At the DFT-PBE level, Sb substituting for Sn in Ti2CSn MAX phase [P63/mmc] (1 in 8) shows a substitution energy of 0.2 eV.
At the DFT-PBE level, Zn on the Al site in ordered Sc0.5Al0.5N [R-3m] (site fraction 1/8) shows a substitution energy of 4.0 eV.